| Compound | Symmetry | Functional | Calculated monolayer Eg,dir − Eg [eV] | Depth of the highest occupied state below the vacuum level in an isolated layer [eV] | Vacuum level difference across the freestanding monolayer [eV] | Calculated Eg(monolayer) − Eg(bulk) [eV] | Isolated-layer net areal moment density m/A [μB per nm²] |
|---|---|---|---|---|---|---|---|
| Bi2Po3 | R-3m | rev-vdW-DF2 | 0.11 | 5.10 | 0.00 | 0.48 | 0 |